DFT results

Crystal, Space group, Functional, Mean interband contribution to Im ε between 800 and 2500 nm, "Volume-normalized absorption cross-section of a small spherical particle in water, averaged over λ = 700–1350 nm [μm² per μm³]", "Volume-normalized absorption cross-section of a small spherical particle in water, averaged over λ = 400–700 nm [μm² per μm³]"
NiAs-type IrSn, P6₃/mmc, r²SCAN, 16.6, 6.6, 19.7
BCo₆Si₂, P-62m, r²SCAN, 39.4, 4.8, 14.6
Hf₃NZn₃, Fd-3m, r²SCAN, 36.7, 5.6, 18.0
C₂TiV, R-3m, r²SCAN, 18.9, 7.3, 9.5
Co₂ErSi₂, I4/mmm, r²SCAN, 32.1, 6.7, 18.2
Sc2Ni2In, P4/mbm, r2SCAN+rVV10, 44.4, 4.9, 16.6
B₃Co₂Ta, Pnma, r²SCAN, 47.0, 4.3, 13.6
L10 NiPt, P4/mmm, r²SCAN, 42.3, 3.1, 13.4
N₂ScTi₂, Immm, r²SCAN, 20.0, 7.6, 16.3
CoGa₂Hf, I4mm, r²SCAN, 31.1, 4.3, 9.8
SrMgPd, Pnma, r²SCAN, 35.7, 5.7, 29.7
C₅Zr₆, C2/m, r²SCAN, 17.9, 7.09, 14.3